DFT results

formula; space group; functional; remark; net magnetic moment μ [μB per atom]
Hf6AlP2; Pnnm; r²SCAN+rVV10; -; 0.00
WBC; #62; DFT (r2SCAN); -; 0.00
NiTh3SiO5; #129; DFT (r2SCAN); -; 0.00
Ta5W2Fe6; #166; DFT (r2SCAN); -; 0.00
Hf3Te7; #147; rev-vdW-DF2; -; 0.00
trirutile LiFe2F6; #102; r²SCAN+U; -; 0.00
Co3GaGe3; #2; DFT (r2SCAN); the magnetic order is undecided; 0.00
Hf2Ga2N; #164; DFT (r2SCAN); -; 0.00
CrCo3Ga8; #123; DFT (r2SCAN); the magnetic order is undecided; 0.31
YSi2N3; Pnna; DFT (r2SCAN); -; 0.00
SrIn2SnN4; #152; DFT (r2SCAN); -; 0.00
NaCaAgHgAs2; #11; DFT-PBEsol; -; 0.00
Sr2Mg3S5; #36; DFT (r2SCAN); -; 0.00
Ho2ScGe2; #127; DFT (r2SCAN); "4f moments left out; the magnetic order is undecided"; 0.09
PtGaTaTe5; #164; r²SCAN+rVV10; the magnetic order is undecided; 0.08
anatase (titanium dioxide); -; DFT (r2SCAN); -; 0.00
SrCu3O3; #65; DFT (r2SCAN); -; 0.00
Ni2GaAlS5; #12; r²SCAN+rVV10; -; 0.06
CrVF8; P21/c; r²SCAN+U; -; 0.00
Yb; Fm-3m; DFT (r2SCAN); -; 0.00
indium monosulfide (InS); #92; r²SCAN+rVV10; -; 0.00
CuAl2SiTe6; #10; r²SCAN+rVV10; -; 0.00
AgGaSnO2; #29; r²SCAN+rVV10; -; 0.00
Na4CrF6; #123; r²SCANh; -; 0.00